{"formula": "a-InGaZnO4 cooled at a rate of 270 × 10¹² K/s", "case": "O atom (bonded to 1 In, 2 Ga and 1 Zn; 2.79 Å from the defect) at interstitial H (charge -1; as a hydroxyl; nearest metals Ga at 2.4 Å, In at 2.5 Å, Zn at 2.6 Å, In at 2.7 Å and Zn at 2.7 Å)", "xc": "r2SCAN", "remark": "not checked against measurements; a learned potential made the glass; it may ionize in a larger cell; metals trap two of the electrons, and in HSE06 such forms are almost never as stable as charge +1; includes a lasting rearrangement of the glass; without the cell's charged background, about 0.2 eV higher per unit of positive charge; with the core hole its sign may differ", "ΔE_B(O 1s, initial state) with respect to the pristine-film O average [eV]": 0.55, "ΔE_B(O 1s, initial state) with respect to the same site in the defect-free cell [eV]": 0.26}
{"formula": "amorphous oxide with a metal composition of In:Ga:Zn = 4:2:3", "case": "O atom (bonded to 1 In, 1 Ga and 1 Zn; 3.67 Å from the defect) at interstitial H (charge -1; as a hydroxyl; nearest metals Zn at 2.6 Å, In at 2.6 Å, In at 2.7 Å, Ga at 2.8 Å and Ga at 3.1 Å)", "xc": "r2SCAN", "remark": "not checked against measurements; a learned potential made the glass; it may ionize in a larger cell; metals trap two of the electrons, and in HSE06 such forms are almost never as stable as charge +1; without the cell's charged background, about 0.2 eV higher per unit of positive charge; with the core hole its sign may differ", "ΔE_B(O 1s, initial state) with respect to the pristine-film O average [eV]": -0.09, "ΔE_B(O 1s, initial state) with respect to the same site in the defect-free cell [eV]": -0.17}